Simulation summary

With r2SCAN meta-GGA, we obtain for an O atom (bonded to 1 In, 1 Ga and 2 Zn; to 1 Ga and 2 Zn without the defect; 2.83 Å from the defect) at interstitial H (charge -1; as H on metal; nearest metals In at 1.8 Å, Zn at 2.0 Å, In at 2.2 Å, In at 2.7 Å and Zn at 2.8 Å) in amorphous InGaZnO4 (remark: not checked against measurements; a learned potential made the glass; usually not the lowest form at this charge; without the cell's charged background, about 0.2 eV higher per unit of positive charge; with the core hole its sign may differ) an initial-state O 1s binding-energy shift (relative to its element's mean in the defect-free film) of -0.26 eV and an initial-state O 1s binding-energy shift (relative to the same atom without the defect) of -0.11 eV.